DFT results

Calculations on the (001) Ag4MnSb2S6 surface (P2_1/c) (S termination above Sb) with DFT-r2SCAN yield a shift of the outer S atoms toward the vacuum, relative to the slab midplane of 0.25 Å.
Calculations on the (001) surface of Gd3Ir intermetallic (Pnma) (2 Gd termination above Gd) with DFT-r2SCAN yield a shift of the outer Gd atoms toward the vacuum, relative to the slab midplane of -0.12 Å.
Calculations on the (0001) surface of gallium aluminum oxide (Ga3AlO6) (R-3) (Ga termination above 3 O and Al) with DFT-r2SCAN yield a shift of the outer Ga atoms toward the vacuum, relative to the slab midplane of -0.66 Å.
With r2SCAN+rVV10, we obtain for the (010) surface of magnesium tin selenide (Mg2SnSe4) (Pnma) (a half-occupied layer of MgSe2 termination above MgSnSe2) a shift of the outer Mg atoms toward the vacuum, relative to the slab midplane of -0.34 Å.
With r2SCAN+U, we obtain for the (001) surface of SrCo4O8 (C2/m) (ending in half a plane of Sr over 4 O) a shift of the outer Sr atoms toward the vacuum, relative to the slab midplane of -0.35 Å.
With DFT-r2SCAN, we obtain for the (10-1) surface of CsLa(SO4)2 (caesium lanthanum sulfate) (P2_1/c) (a half-occupied layer of O termination above a half-occupied layer of O, a half-occupied layer of O, S, a half-occupied layer of O, CsLaO, S, O, O, O, O, O, O, S, CsLaO and 2 O) a shift of the outer O atoms toward the vacuum, relative to the slab midplane of -0.10 Å.
Calculations on the (110) surface of LiSiB6 (Cmce) (ending in B over B and LiSiB4) with DFT-r2SCAN yield a shift of the outer B atoms toward the vacuum, relative to the slab midplane of -0.05 Å.
With DFT-r2SCAN, we obtain for the (001) surface of YPdGa intermetallic (Pnma) (Ga termination above Pd) a shift of the outer Ga atoms toward the vacuum, relative to the slab midplane of -0.08 Å.